First-principles data

We ran PET-OMAD-S (machine-learned potential) on a V_{Sn}^{×} center in Pt4Sn [C2/c] (30-atom cell, Pt-rich) (remark: doubtful: it relaxed to a cell whose proportions differ from the given one's by over 8%) and found that its formation energy is 1.79 eV.
We ran DFT-LDA on a Ge_{Ni} center in CrB-type nickel monoboride (1 in 12) and found that its electronic density of states near the Fermi level (within about 0.4 eV) is 0.433 states/eV per atom.
When the (11-20) surface of ScVB4 [P6/mmm] (4.5 Å film) is calculated with HSE12 (remark: doubtful: it includes the strain energy of another functional's geometry), the surface energy γ is 3.59 J m-2.
When a V_{O}^{×} center (next to 1 Ge and 2 Hf) in hafnium germanate [Cmmm] (24-atom cell) is calculated with r²SCAN, the average nearest-neighbor outward relaxation at the defect site is -0.124 Å and the largest atomic shift in the host crystal is 0.534 Å.
We ran r²SCAN on a (001)-oriented surface of SiSn [I213] (7.1 Å film, hydrogen-capped) and found that its E_vac − E_VBM is 4.29 eV.
We ran r2SCAN+SOC on La2Pd4ZnAl3 [C222] and found that its electronic density of states near the Fermi level (within about 0.4 eV) is 0.636 states/eV per atom.
When a (110)-oriented surface of Heusler AlCu2Ti (8.4 Å film) is calculated with r²SCAN, the surface energy γ is 1.95 J m-2.
When Ag substituting for Al in Ta4AlC3 [P63/mmc] (25% Ag) is calculated with r²SCAN, the electronic density of states near the Fermi level (within about 0.4 eV) is 0.311 states/eV per atom.
We ran r2SCAN+SOC on a Sc_{Ti} center in Cu4PtTi [F-43m] (1 in 4) and found that its electronic density of states near the Fermi level (within about 0.4 eV) is 0.481 states/eV per atom.
When Ag3AuPt2 [P-3m1] is calculated with r²SCAN, the formation enthalpy is -0.07 eV/atom.
We ran GGA-PBEsol on a (110)-oriented surface of Nb3Ti [Fm-3m] (9.2 Å film) and found that its theoretical bandgap energy is 0.00 eV.
When Fe3TaV2 [P4/mmm] is calculated with HISS, the electronic density of states near the Fermi level (within about 0.4 eV) is 0.263 states/eV per atom.
When Al2GaLa2Si3 [Pm] is calculated with HSE, the formation enthalpy is -0.51 eV/atom.
When the (010) surface of Fe3B [Pnma] (16.3 Å film) is calculated with HSE12s, the theoretical bandgap energy is 0.00 eV.
When Cd4ZnTe5 [Cm] is calculated with bond-order (force field), the G_Hill is 17.87 GPa, the VRH Young's modulus is 46.68 GPa, the VRH Poisson's ratio is 0.306, the longitudinal sound velocity v_l (polycrystalline) is 3.302 km/s, the polycrystalline transverse sound velocity is 1.744 km/s and the θ_D from the mean sound velocity is 181.7 K.
When a neutral Li interstitial in AuInTe2 [Pbcn] (32-atom cell, from the pure elements) is calculated with MACE-MPA-0+D3(BJ) (machine-learned potential), the formation energy is -1.15 eV.
When a (11-20)-oriented surface of CHfNTa [P3m1] (9.3 Å film) is calculated with HSE (remark: doubtful: it includes the strain energy of another functional's geometry), the surface energy γ is 3.32 J m-2.
We ran PBEsol+SOC on Al4MnRu5 [P4/mmm] and found that its electronic density of states near the Fermi level (within about 0.2 eV) is 0.719 states/eV per atom, its largest on-site spin moment is 2.507 μ_B and its maximum magnitude of the site-projected orbital moment is 0.026 μ_B.
When Pd3Sb2 [Ibam] is calculated with r2SCAN+rVV10, the formation enthalpy is -0.44 eV/atom.
We ran r²SCAN on a (100)-oriented surface of HfPt2Si2 [I4/mmm] (5.9 Å film) and found that its E_vac − E_F is 4.77 eV.
When the (001) surface of MnCo2 [Cmcm] (7.8 Å film) is calculated with PET-OMat-S (machine-learned potential), the surface energy γ is 2.43 J m-2.
When a (001)-oriented surface of GdFeO3-type O3VY (5.2 Å film) is calculated with r²SCAN, the largest on-site spin moment is 1.503 μ_B.
We ran DFT-LDA on C substituting for N (site 2 of 8) in Ga3AlB4N8 [Pm] (6.25% C) (remark: doubtful) and found that its total magnetic moment per cell is 0.500 μ_B and its largest on-site spin moment is 0.284 μ_B.
We ran LDA (VWN) on a Ta_{i}^{×} center in TaTe3 [P21/m] (32-atom cell) and found that its theoretical E_gap (HOMO-LUMO) is 0.000 eV.
We ran mBEEF on EuGe2Zn2 [I4/mmm] and found that its electronic density of states near the Fermi level (within about 0.4 eV) is 0.525 states/eV per atom, its spin polarisation near the Fermi level is 48.68 % and its largest on-site spin moment is 6.719 μ_B.
We ran r²SCAN on Br substituting for Se in BeAg2SiSe4 [I-4] (1 in 16) and found that its total magnetic moment per cell is 1 μ_B and its largest on-site spin moment is 0.300 μ_B.
When a V_{Zn}^{×} center in Cu3RuZn4 [P4/mmm] (32-atom cell) is calculated with HISS, the electronic density of states near the Fermi level (within about 0.4 eV) is 0.244 states/eV per atom.
We ran SCAN+rVV10 on Mo2V2W [R-3m] and found that its electronic density of states near the Fermi level (within about 0.2 eV) is 0.565 states/eV per atom.
We ran GGA-PBEsol on Ag6AsO8P [R3] and found that its formation enthalpy is -0.86 eV/atom.
When the (010) surface of In2Ga2P3As [Cm] (8.1 Å film) is calculated with HSE, the surface energy γ is 0.58 J m-2.
When a V_{Mo}^{×} center (site 1 of 3) in AgMo7 [P4/mmm] (32-atom cell) is calculated with r²SCAN, the electronic density of states near the Fermi level (within about 0.4 eV) is 0.789 states/eV per atom.
We ran r²SCAN on Li substituting for Si in Y5Si3 [P63/mcm] (1 in 12) and found that its lattice parameter along the a axis is 8.484 Å, its unit cell dimension c is 6.396 Å, its mean dopant–neighbour distance over the 11 closest atoms is 3.251 Å and its relative change in volume per atom is 0.950 %.